threefold-coordinated C adatom atop a second-layer C, bonded to three Si and carrying a dangling bond, near the SiO2/4H-SiC interface on the polar faces, 0.5 Å into the amorphous SiO2 from interface 1, the Si face, (0001), of 4H-SiC against SiO2, total charge +1, reaction: among the atoms of C-H + H on an anion, a step that breaks C-H and C-H and forms C-C, Si-C and H-H
functional: r2SCAN
remark: one path at one site in one model; a more direct path may be much lower; more than one step, with one saddle converged; the same calculation in HSE06 missed its lab check
Ea,fwd: 2.95 eV
reverse activation energy: 0.94 eV